DFT results

- orthorhombic CrLaSe₃ (space group Pnma), (010) surface plane, film thickness 3.9 Å: HSE (remark: doubtful: it includes the strain energy of another functional's geometry) γ_surf 0.54 J/m²
- monoclinic CuBaSbSe₃ (space group P2₁/m), (010) surface plane, film thickness 6.2 Å: HSE γ_surf 0.43 J/m²
- orthorhombic Sn₂InPd₂RhY₃ (space group Amm2), (110) surface plane, film thickness 7.1 Å: AM05 (remark: doubtful: it includes the strain energy of another functional's geometry) γ_surf 1.51 J/m²
- monoclinic MnSbTe (space group P2₁/c), (001) surface plane, film thickness 5.9 Å: WC (remark: doubtful: it includes the strain energy of another functional's geometry) γ_surf 0.49 J/m²
- tetragonal FeCo₂ (space group I4/mcm), (101) surface plane, film thickness 6.8 Å: MEAM (force field) γ_surf 1.81 J/m²
- CoNi2Zn (space group P4/mmm), (110) surface, 5.3 Å film: optPBE-vdW (remark: doubtful: it includes the strain energy of another functional's geometry) γ_surf 1.96 J/m²
- trigonal Pt₂RhRu₅ (space group P3m1), (112̄0) surface plane, film thickness 6.8 Å: HSE (remark: doubtful: it includes the strain energy of another functional's geometry) γ_surf 3.05 J/m²
- trigonal Al₂Cu₄Ti₃ (space group P3̄m1), (112̄0) surface plane, film thickness 6.4 Å: GGA-PBEsol γ_surf 1.91 J/m²
- WRu2Zn (space group P4/mmm), (110) surface, 4.3 Å film: r²SCAN+D3(BJ)-ATM γ_surf 2.66 J/m²
- RuNi2Ga3 (space group P4/mmm), (110) surface, 8.5 Å film: GGA-PBEsol γ_surf 1.44 J/m²
- Nb3Ir4Zn (space group P4/mmm), (110) surface, 8.1 Å film: HSE (remark: doubtful: it includes the strain energy of another functional's geometry) γ_surf 2.80 J/m²
- tetragonal AuCa₂Sr (space group P4mm), (110) surface plane, film thickness 10.6 Å: HSE (remark: doubtful: it includes the strain energy of another functional's geometry) γ_surf 0.46 J/m²
- CuFe2S3 (space group Pnma), (010) surface, 9.6 Å film: r²SCAN γ_surf 0.68 J/m²
- tetragonal CuAg₃ (space group P4/nmm), (100) surface plane, film thickness 4.3 Å: EAM (force field) γ_surf 1.12 J/m²
- orthorhombic HgCu₂GeS₂Se₂ (space group Fmm2), (110) surface plane, film thickness 11.2 Å: LDA (remark: doubtful: it includes the strain energy of another functional's geometry) γ_surf 0.73 J/m²
- cubic Cd₃Ni (space group Pm3̄m), (111) surface plane, film thickness 4.7 Å: BLYP (remark: doubtful: it includes the strain energy of another functional's geometry) γ_surf 0.32 J/m²